First-principles data

formula; space group; theory; remark; highest Γ-point phonon frequency [cm^-1]
Y2ScCrS6; P21/c; r2SCAN meta-GGA; without LO-TO splitting; 359
Mn2 S4 Sr1; Fdd2, no. 43; r2SCAN meta-GGA; without LO-TO splitting; 359
F8 Pd2 Y1; C2/m, no. 12; r2SCAN meta-GGA; "has imaginary modes; without LO-TO splitting"; 593
Fe2 O13 Ru2 Sr8; C2/m, no. 12; r2SCAN+U; without LO-TO splitting; 802
Co1 Ni1 O4 Rh1; P4122, no. 91; r2SCAN+U; without LO-TO splitting; 598
YScO3; Ibca; r2SCAN meta-GGA; without LO-TO splitting; 639
Bi1 Ca2 O6 Y1; R3, no. 146; r2SCAN meta-GGA; without LO-TO splitting; 642
Al2 Fe1 O6 Sn1; P1, no. 1; r2SCAN+U; without LO-TO splitting; 703
tantalum dioxide fluoride; Cc, no. 9; r2SCAN meta-GGA; without LO-TO splitting; 1041
Mn1 O12 V5; C2, no. 5; r2SCAN+U; without LO-TO splitting; 926
Pb2CdI6; P-31m; r2SCAN+rVV10; without LO-TO splitting; 121
Na3NiH5; Cmcm; r2SCAN meta-GGA; without LO-TO splitting; 1901
Ba1 Co4 Ho1 O7; Cmc21, no. 36; r2SCAN+U; "has imaginary modes; without LO-TO splitting"; 654
NH4LiSO4; Pna21; r2SCAN meta-GGA; "has imaginary modes; without LO-TO splitting"; 3469
Mn1 Sn1 Te4 Tl2; I-42m, no. 121; r2SCAN+rVV10; without LO-TO splitting; 203
Bi2 F2 O1 S1; Pmc21, no. 26; r2SCAN+rVV10; "has imaginary modes; without LO-TO splitting"; 512
1111-type CaFeAsF; -; r2SCAN meta-GGA; without LO-TO splitting; 330
barium tetraborate; Pmn21, no. 31; r2SCAN meta-GGA; without LO-TO splitting; 1344
Ag4Au4In; I4/mmm; r2SCAN meta-GGA; without LO-TO splitting; 141
SrV4O9; P4/n; r2SCAN+U; without LO-TO splitting; 1035
ScGeSe3; Cmc21; r2SCAN+rVV10; "has imaginary modes; without LO-TO splitting"; 285
Y2RhSi2; C2/m; r2SCAN meta-GGA; without LO-TO splitting; 348
Ba6 O18 Sc2 W3; R-3m, no. 166; r2SCAN meta-GGA; without LO-TO splitting; 859
Ba(SCN)Cl·H2O; Pnma; r2SCAN+rVV10; without LO-TO splitting; 3640